Relaxed structures from a DFT study of the gas-phase protolysis RuClF(CO)3 + HF → RuF2(CO)3 + HCl

They can include metastable forms and fragments. Learned potentials proposed many of the starting structures.

A free molecule (3 C, 1 Cl, 1 F, 3 O and 1 Ru atoms, singlet), relaxed in ωB97X-D3(BJ):
9
pbc="F F F"
Ru 0.381 -0.006 -0.449
C 0.902 1.258 0.936
O 1.228 1.984 1.739
C -0.28 -1.2 0.776
O -0.661 -1.981 1.508
C -1.398 0.664 -0.708
O -2.442 1.056 -0.909
Cl 0.015 -1.345 -2.285
F 2.255 -0.431 -0.608

The reactants' complex (3 C, 1 Cl, 2 F, 1 H, 3 O and 1 Ru atoms, singlet), relaxed in ωB97X-D3(BJ):
11
pbc="F F F"
Ru 0.003 -0.119 -0.148
C 0.786 1.242 1
O 1.241 2.033 1.67
C -0.608 -1.191 1.272
O -0.965 -1.872 2.104
C -1.682 0.717 -0.265
O -2.697 1.207 -0.378
Cl -0.819 -1.745 -1.597
F 1.929 -0.879 -0.503
F 1.059 0.706 -1.787
H 1.753 -0.098 -1.367
